DFT results

PBEsol ΔSCF on r²SCAN+rVV10 geometries run on hydroxylated m-ZrO2(-111) at a bridging OH coverage of 4.5 nm⁻², O atom (in C2H3O2; bonded to C; accepting 2 H bonds from O) of reacted acetic acid (split into C2H3O2 (on Zr) and H (on O)), adsorbate coverage of 0.75 per nm² (remark: not checked against measurements; other products may be lower) finished: O 1s XPS chemical shift referenced to the O atom bonded to C in the free AcOH molecule = -1.72 eV
B3LYP-D4/C-PCM run on intermediate in the aqueous cleavage of the Si-O bond of Si(OH)3-OGa(OH)2(H2O) (a cluster model of a silicate of Ga) by H3PO4, 3 further explicit waters, etchant at 1 mol/L, associative path; at this point: adduct finished: Si–O_LG distance (LG: leaving group) = 1.915 Å
ωB97M-V//ωB97X-D3(BJ) run on polar dissociation of an isolated SiFCl2Br molecule to SiCl2Br⁺ and F⁻ by electron impact (remark: not checked against measurements) finished: thermodynamic energy threshold E_thr at 0 K = 10.90 eV
scalar-relativistic r²SCAN run on an isolated pair of neutral Be and Cd atoms, lowest electronic state found, classical scattering by the repulsive part of the potential, Cd striking Be at rest, by laboratory energy (remark: not checked against measurements) finished: nuclear stopping cross-section Sn(E) at E = 1347 eV = 438 eV Å², nuclear stopping cross-section Sn(E) at E = 4042 eV = 723 eV Å², nuclear stopping cross-section Sn(E) at E = 13474 eV = 1050 eV Å², nuclear stopping cross-section Sn(E) at E = 40421 eV = 1320 eV Å²
ωB97X-D3(BJ) run on product complex of the gas-phase protolysis CoCp2 + HI → CoCpI + CpH, in the doublet electronic state finished: r(Co–C) of the scissile bond = 2.12 Å, Co-C Mayer bond order (bond broken by the reaction) = 1.05, r(H–I) of the scissile bond = 5.21 Å, H-I Mayer bond order (bond broken by the reaction) = 0.00, r_Co–I (bond formed during the reaction) = 2.50 Å, Co-I MBO (bond formed on reaction) = 0.96
PBEsol on r²SCAN geometries run on generalized stacking fault at half of the 1/6[11-2] displacement on (111) in a random fcc Cu0.833Ni0.167 alloy, local composition same as the bulk alloy (unsegregated) (remark: not checked against measurements) finished: GSF energy = 216 mJ/m²
transition-state theory on optB88-vdW//r²SCAN+rVV10 run on a-MoO3 with 4.1 OH/nm² (Mo native oxide model), reaction O-H* + Hf(NMe2)4 → O-Hf(NMe2)3* + HNMe2 (Hf(NMe2)4 = tetrakis(dimethylamido)hafnium) at a full inhibitor layer of ethanol (bound by EtOH + OH* → C2H5O* + H2O; 3.4 per nm²), less one molecule per cell,, 1.46 nm² surface unit cell, gas-phase pressure of 10 Pa (remark: not checked against measurements; a structure isn't fully relaxed; from a constrained structure, not a true saddle; may be too low, as electrons probably enter the slab's coarsely sampled conduction band; one patch of a glass that a learned potential made; the true top may be higher; with estimated vibrations) finished: activation energy of the reaction from the adsorbed state, from the local Arrhenius slope at 250 °C = 0.15 eV, decadic logarithm of the rate coefficient in s⁻¹ for reaction out of the adsorbed state at 250 °C = 11.7, log10(k_rev/s⁻¹) at 250 °C = 4.8, log10 of the reactive sticking coefficient at 250 °C = 0.0
rev-vdW-DF2 with HSE06 band edges run on HfSiO4 (I4_1/amd), Na_i, chemical potentials referenced to the elemental phases (remark: a lower state may be missing; not checked against measurements) finished: midgap formation energy = 1.70 eV, most stable charge state with the Fermi level at midgap = 1 e
optB88-vdW//rev-vdW-DF2 run on Ru(10-15) slab with a CH3C adsorbate layer, in-plane cell area 1.35 nm² (remark: a forced packing, past saturation) finished: mean formation energy per adsorbate at 12.6 per nm², against CH4(g) and H2(g) = 2.09 eV
transition-state theory with Eckart tunneling on ωB97M-V//ωB97X-D3(BJ) run on ligand-exchange pathway from GaF3 + Si2H6 to GaHF2 + SiH3SiH2F in the gas phase (remark: not checked against measurements; overstated, as the saddle lies below the reactants) finished: log10(k∞/cm³ molecule⁻¹ s⁻¹) at 100 °C = -14.7, log10(k∞/cm³ molecule⁻¹ s⁻¹) at 200 °C = -14.5, log10(k∞/cm³ molecule⁻¹ s⁻¹) at 300 °C = -14.4, log10(k∞/cm³ molecule⁻¹ s⁻¹) at 400 °C = -14.2
RPBE on rescaled r²SCAN geometries run on Os (P6_3/mmc), free-standing (11-20) nanofilm (thickness 0.69 nm), 5-layer slab finished: g(EF), electronic density of states per atom at the Fermi level = 1.35 states/(eV atom)
r2SCAN run on amorphous phase of In-Ga-Zn-O with 10:1:1 cation stoichiometry, In atom (bonded to 6 O; to 5 O without the defect; 3.64 Å from the defect) at an O vacancy holding one H (charge -1; as H on metal; the missing O was bonded to 3 In; nearest metals Ga at 1.6 Å, In at 2.1 Å, In at 2.1 Å, In at 2.2 Å and In at 3.9 Å) (remark: such values missed their lab check, which had only other elements; a learned potential made the glass; it may ionize in a larger cell; metals trap two of the electrons, and in HSE06 such forms are almost never as stable as charge +1) finished: ¹¹⁵In C_Q = -154 MHz, EFG tensor asymmetry = 0.85
r2SCAN run on interstitially incorporated O2 molecule in amorphous indium-zinc oxide (In:Zn molar ratio of 5:1), charge -2, as a peroxide ion, with O bonded to In at 2.34 Å, In at 2.37 Å, In at 2.38 Å, and O bonded to In at 2.23 Å (remark: a learned potential made the glass) finished: interatomic distance in the O–O bond = 1.488 Å, harmonic frequency of the defect's highest localized mode with the host clamped = 843 cm-1, mean QTAIM charge of those O atoms = -0.72 e
B2GP-PLYP-D3(BJ)//ωB97X-D3(BJ) run on gas-phase dissociative electron attachment e⁻ + AlCl2(Me-amd) → AlCl(Me-amd)⁻ + Cl, Me-amd: N,N'-dimethylacetamidinato (remark: not checked against measurements) finished: thermodynamic energy threshold E_thr at 0 K = 4.53 eV
HSE06 run on P21/c Hf0.5Zr0.5O2 with 12.5% of the cations replaced by Er, charge-balanced by O vacancies at 3.12% site concentration, fully relaxed Hf14Zr14Er4O62 supercell, one special quasi-random structure (remark: not checked against measurements; 4f levels left out) finished: theoretical bandgap energy (counting any defect levels) = 5.20 eV
HSE06-D3//r²SCAN+rVV10 run on atomic F adsorbed on GaAs(100)-(2×2), ending in As-S pairs, 0.78 adsorbates per nm² (remark: not checked against measurements; a bond of the surface opens) finished: electronic adsorption energy ΔE_ads, exothermic negative = -2.99 eV, adsorption energy referenced to half a gas-phase F2 molecule = -2.22 eV